Calculated properties

| Crystal | Space group | System | Functional | Remark | Result |
|---|---|---|---|---|---|
| F on O's site in amorphous In-Ga-Zn oxide (In:Ga:Zn = 10:1:1) | - | at an O site originally bonded to In at 2.09 Å, In at 2.15 Å, In at 2.26 Å, In at 2.42 Å, Fermi level at the conduction band minimum, against ½F2 and ½O2 | r2SCAN | a learned potential made the glass; not checked against measurements; one site in one model | formation energy at charge +1 -1.57 eV |
| silicon-doped ZrO2 in the polar Pca2_1 phase, Si on 6.25% of cation sites | - | Zr30Si2O64 SQS (one configuration), (111) film strained biaxially by 0%, collective polarization reversal, anions crossing the cation planes, Pbcm-mediated | r2SCAN | the same calculation in r2SCAN+rVV10 missed its lab check; real films switch at far lower fields | theoretical intrinsic coercivity from the steepest slope of the polarization-reversal path, forward 19.9 MV/cm; homogeneous-switching coercive field from the path's steepest slope, backward 20.2 MV/cm |
| ZrO2 (polar orthorhombic Pca2₁) doped with Ba on 3.12% of the cation sublattice and charge-balanced by vacancies on 1.56% of O sites | - | (111) film, 0% biaxial strain, one Zr31BaO63 SQS | r2SCAN+rVV10 | - | average Born effective charge of Ba 2.86 e; average Born effective charge of Zr 5.35 e; average Born effective charge of O -2.68 e |
| layer of N adatoms on the (110) surface of CoAl with mixed Al-Co termination | - | surface cell area 0.91 nm² | rev-vdW-DF2 | the surface itself rearranges; lies above a mixture of thinner and denser layers in rev-vdW-DF2 | work function for an areal density of 8.8 adsorbates per nm² 4.81 eV; q_Bader per adsorbate (average, 8.8 nm⁻²) -1.77 e |
| the sublimation CdCl2(s) → CdCl2(g) | - | layered structure, space group R-3m, 1 formula unit per primitive cell | r2SCAN-D4//rev-vdW-DF2 | the same calculation in rev-vdW-DF2 missed its lab check on differences between like compounds | sublimation energy at 0 K without ZPE 184.5 kJ/mol; Δ_subH at 298 K 181.1 kJ/mol; D4 dispersion contribution to the static sublimation energy 25.0 kJ/mol |
| single N-for-Si substitution 0.5 Å deep in the Si/Ti-terminated C54-TiSi2(131) slab | - | a < b < c setting | rev-vdW-DF2 | metastable, as a structure with a displaced host atom lies lower | height of N relative to the top atomic plane of the clean surface -0.89 angstrom; off-site displacement of N 0.43 angstrom; shortest N–Si distance 1.93 angstrom; shortest N–Ti distance 1.95 angstrom; Bader charge of the nitrogen atom -1.66 e; Δr_max (host atoms) 0.94 angstrom |
| amorphous SiCN:H with a hydrogen content of 39 at.% (simulation cell Si36N22C28H54) | - | reaction Si-C + HF → Si-F + H-C of one molecule with one Si-C bond, one Si–C bond (1.87 Å, chosen for a low saddle-point energy), Si under attack 4-fold coordinated by C, leaving C shared by 1 H and 3 Si at 85°, 104° and 123° to the bond | r2SCAN on r2SCAN+rVV10 geometries | barely checked against measurements; the glass is a bond-switching model; probably about 0.2 eV too low, to judge by coupled cluster on molecules | TS energy (relative to the isolated molecule and bare glass) 0.67 eV; activation energy relative to the molecule's lowest-energy state next to the bond 1.13 eV |
| In-Ga-Zn oxide (amorphous, 3:1:2 metal atomic ratio) | - | Zn atom (bonded to 4 O; 2.24 Å from the defect) at interstitial H (charge +1; as a hydroxyl; nearest metals Zn at 2.2 Å, Ga at 2.5 Å, Ga at 2.8 Å, Zn at 2.8 Å and In at 3.0 Å) | LAK on r2SCAN geometries | such values missed their lab check; a learned potential made the glass; the sign means little, as η is near 1 | C_Q(⁶⁷Zn) 19.3 MHz |
| single gas-phase pair of neutral K and Te atoms | - | collision: head-on, energy: CM frame, electronic state: lowest found | scalar-relativistic ωB97M-V | not checked against measurements | minimum internuclear distance at a collision energy of 1 eV 2.190 angstrom; minimum internuclear distance at a collision energy of 3 eV 2.047 angstrom; minimum internuclear distance at a collision energy of 10 eV 1.780 angstrom; minimum internuclear distance at a collision energy of 30 eV 1.476 angstrom; minimum internuclear distance at a collision energy of 100 eV 1.155 angstrom; minimum internuclear distance at a collision energy of 300 eV 0.861 angstrom |
| wurtzite GaN alloyed with Sc at 33.3% of the cation sites | - | (0001) film, +2% biaxial strain, one Ga32Sc16N48 SQS | r2SCAN+rVV10 | not checked against measurements | open-circuit longitudinal sound velocity along the c axis 6.85 km s⁻¹ |
| Zr5Al4 | #193 | r2SCAN lattice parameters and atomic positions | PBEsol | - | average Fermi velocity 2.87 ×10⁵ m/s |
| O vacancy complexed with added hydrogen near the interface of an Al2O3 film with its Si(001) substrate | - | 0.2 Å into the amorphous Al2O3 from interface 1, the upper (001) face of Si against Al2O3 | HISS | one site in one model; a metastable level in HSE06; its depth differs with its charge; the same calculation in HSE06 missed its lab check | defect level (0/-1) above EV of silicon 1.03 eV |
| Si–N bond cleavage in Si(OH)3-NHCH3 (a cluster model of SiCN) by HF together with H3O⁺ in aqueous solution | - | associative mechanism, 3 additional explicit waters, preformed etchant complex at 1 mol/L | r2SCAN-D4/SMD//B3LYP-D4 | this method missed its lab check; ωB97M-V's Si-N barriers are far below those from measured etch rates | maximum Gibbs energy rise from the reactants or any minimum to a later transition state at 25 °C 36.9 kJ/mol; log₁₀(k_TST/s⁻¹) per bond (25 °C, [preassociated etchant] = 1 M) 6.3 |
| free-standing HfO2 slab (parent phase: polar orthorhombic Pca21, orientation: (110), cation layers: 8) | - | polar c axis, coverage of 1 H2O per 36 Å² on each face | r2SCAN+rVV10 | not checked against measurements | avg. bond length of surface O (CN = 3) 2.09 angstrom; average Bader charge of 3-fold coordinated surface O -1.30 e; mean d(M–OH) for surface OH bonded to 1 cation 2.00 angstrom; average q_Bader of surface OH bound to 1 cation -0.68 e; average metal–OH bond length of surface μ_2-OH 2.18 angstrom; average Bader charge per surface OH group with 2 cation neighbors -0.69 e |
| In-Ga-Zn oxide (amorphous, 1:3:2 metal atomic ratio) | - | H atom (neighbours Ga at 1.62 Å (which has 3 O); nearest O at 2.58 and 2.60 Å) at an O vacancy holding one H (charge 0; as H on metal; the missing O was bonded to 1 In and 3 Ga; nearest metals Ga at 1.7 Å, In at 2.2 Å, Ga at 2.3 Å, Ga at 2.4 Å and Ga at 3.0 Å) | HSE06 on r2SCAN geometries | a learned potential made the glass; this form is never the stable one in HSE06 | Ns↑ − Ns↓ in the atom's PAW sphere 0.023 electrons |
| single gas-phase pair of neutral P and Re atoms | - | ΔE = E_pair − ΣE_atom, lowest electronic state identified | scalar-relativistic Hartree-Fock | not checked against measurements | energy relative to the separated atoms at R = 0.25 Å 10428.4 eV; energy relative to the separated atoms at R = 0.3 Å 6650.4 eV; energy relative to the separated atoms at R = 0.35 Å 4456.1 eV; energy relative to the separated atoms at R = 0.4 Å 3098.3 eV; energy relative to the separated atoms at R = 0.45 Å 2195.4 eV; energy relative to the separated atoms at R = 0.5 Å 1579.5 eV |
| single gas-phase pair of neutral Al and Sc atoms | - | collision: head-on, energy: CM frame, electronic state: lowest found | scalar-relativistic LDA | not checked against measurements | minimum internuclear distance at a collision energy of 1 eV 1.872 angstrom; minimum internuclear distance at a collision energy of 3 eV 1.710 angstrom; minimum internuclear distance at a collision energy of 10 eV 1.446 angstrom; minimum internuclear distance at a collision energy of 30 eV 1.198 angstrom; minimum internuclear distance at a collision energy of 100 eV 0.923 angstrom; minimum internuclear distance at a collision energy of 300 eV 0.644 angstrom |
| the gas-phase reaction CoCl2(tmeda) + HF → CoFCl(tmeda) + HCl | - | tmeda: tetramethylethylenediamine | r2SCAN-D4//PBE0-D3(BJ) | not checked against measurements; the saddle lies below the separated products; the barrier from the reactants' complex may be much higher | single-step enthalpy barrier at 298 K from separated reactants 2.9 kJ/mol |
| Ta | #229 | self-supporting film (orientation (110), thickness 0.94 nm), at 300 K, for charge transport in the [001] direction in a slab of 4 atomic planes | RPBE on rescaled r2SCAN geometries | not checked against measurements | width-normalized ballistic conductance 18.1 G₀/nm; ballistic Landauer conductance per cross-sectional area G/A 1.48 ×10¹⁵ S/m²; ratio of ballistic conductance per cross-sectional area to that of the bulk 0.852; electrical conductivity normalized to the bulk value for the same constant relaxation time 0.789 |
| pristine Cu(111) | - | (cyclopentadienyl)tris(dimethylamido)hafnium adsorbed on a full inhibitor layer of ethanethiol (bound by EtSH → C2H5S* + ½ H2; 6.1 per nm²), 1.48 nm² supercell | r2SCAN+rVV10 | not checked against measurements | non-dissociative adsorption energy (negative if bound) -0.53 eV |
| single gas-phase pair of neutral Ti and In atoms | - | ΔE = E_pair − ΣE_atom, lowest electronic state identified | scalar-relativistic CCSD(T) | not checked against measurements | energy relative to the separated atoms at R = 1.3 Å 46.55 eV; energy relative to the separated atoms at R = 1.4 Å 31.77 eV; energy relative to the separated atoms at R = 1.5 Å 21.84 eV; energy relative to the separated atoms at R = 1.6 Å 14.88 eV; energy relative to the separated atoms at R = 1.8 Å 6.927 eV; energy relative to the separated atoms at R = 2 Å 2.797 eV |
| conversion of surface-bound cyclo[C(C(CH)(CH3))CHCHC(CH3)CHCH] to cyclo[C(C(CH)(CH3))CHCHC(CH2)CHCH] by O adatoms, with OH* as co-product, on Ru(10-11) | - | - | rev-vdW-DF2 | this method missed its lab check | activation barrier from reactants adsorbed at infinite separation 1.11 eV |
| oxygen vacancy containing two hydrogen atoms, low-density amorphous InGaZnO4, 5.53 g/cc | - | per-site values, averaged | HISS | a learned potential made the glass; not checked against measurements | lowest Em for one H jump from metal to metal, charge 0 0.87 eV; min. single-hop barrier (2 metal-bound H → H2, charge 0) 1.74 eV; lowest energy barrier for converting two metal-bonded hydrogen atoms into one metal-bonded hydrogen and a hydroxyl group in a single hop (charge state 0) 1.97 eV |
| PtSi | #62 | vacancies created by randomly removing Si atoms, 24% of Si sites, equivalent to 12.0 per 100 total lattice sites, no thermal vibrations, isotropic average | PBEsol + Kubo-Greenwood | not checked against measurements; the perfect host distorts too; part may come from the host's own distortion; a cell changed shape, which a film might not allow | residual resistivity ρ0 159 μΩ cm; ratio of residual resistivity ρ0 to defect content 13 μΩ cm per % of sites |
| single gas-phase pair of neutral Cu and Sb atoms | - | classical trajectories on the repulsive branch of the lowest potential curve found, Sb impinging on stationary Cu, laboratory impact energy | scalar-relativistic r2SCAN | not checked against measurements | stopping cross section due to elastic nuclear collisions at 292 eV 572 eV Å²; stopping cross section due to elastic nuclear collisions at 875 eV 1110 eV Å²; stopping cross section due to elastic nuclear collisions at 2916 eV 2020 eV Å²; stopping cross section due to elastic nuclear collisions at 8748 eV 3220 eV Å² |
| gaseous RhCp(NH3) | - | name: ammine(cyclopentadienyl)rhodium | B2GP-PLYP-D3(BJ)//ωB97X-D3(BJ) | not checked against measurements | IE_v 5.88 eV; IE_ad 5.58 eV |
| additional H atom in a-W2N | - | before zero-point correction, for one supercell, atom in its lowest-energy position 1.85 Å, 1.88 Å and 1.94 Å from three nearby W atoms | RPBE on rescaled r2SCAN geometries | not checked against measurements; the glass itself settled at a site, which makes this unsure; a learned potential made the glass | absorption energy per atom at the most stable site relative to H2 gas -0.01 eV |
| reaction Mo((CH3)3CN)2(N(CH3)2)2* → Mo((CH3)3CN)2(CH3NCH2)(N(CH3)2)* + H* on Mo(111) | - | - | optB88-vdW//rev-vdW-DF2 | the same calculation in rev-vdW-DF2 missed its lab check | ETS − EIS, with the adsorbed reactant as initial state 0.18 eV; apparent activation energy relative to the gas-phase reactant -4.51 eV |
| clean (100)-oriented TiN surface | - | C atom (bonded to 3 H and C) of intact adsorbed butanal, adsorbed at a surface density of 0.86 × 10¹⁴ per cm² | r2SCAN on r2SCAN+rVV10 geometries | the hole is probably overscreened in this small cell; a charge-transfer final state, so the main line may lie higher | Bader charge of C with the core hole (hole charge included) -1.15 e; increase in the adsorbate's Bader electron population with the core hole (an overestimate of the charge transfer) 0.57 |
| amorphous HfO2 on amorphous InGaZn4O7 | - | O atom (bonded to 1 Ga at 1.83 Å, 2 Zn at 2.02 to 2.17 Å and 1 In at 2.24 Å; 6.6 Å into the amorphous InGaZn4O7 from the interface) in a stack | PBEsol ΔSCF on HSE06 geometries | atoms' shifts narrowly missed their lab check; one small model of the interface | oxygen 1s binding energy minus its average over the interior of the amorphous InGaZn4O7 layer 0.19 eV; O 1s XPS shift (initial-state part, referenced to the average peak position inside the amorphous InGaZn4O7 film) 0.06 eV; O 1s final-state shift vs. the mean BE inside the a-InGaZn4O7 layer 0.13 eV |
| gaseous Co(CO)2(NO)(NCMe) | - | name: (acetonitrile)dicarbonyl(nitrosyl)cobalt | binary-encounter-Bethe (BEB) theory on Hartree-Fock orbitals with an ωB97M-V threshold | not checked against measurements; its ionization threshold is unsure; Hartree-Fock's electronic state may differ from DFT's; spin-contaminated | peak electron-impact total ionization cross section (TICS) 15.8 Å²; electron kinetic energy at the ionisation cross-section peak (E_peak) 100 eV |
| O at an interstitial site in a-Ga2O3 | - | site that at defect charge 0 hosts a peroxo group, with two O–Ga bonds of 1.95 and 2.10 Å from one O and two of 1.93 and 2.01 Å from the other | HSE06 | a learned potential made the glass; not checked against measurements, and a related check on crystals missed; one site in one model | charge-state transition level (0/−2) referenced to the VBM 2.02 eV |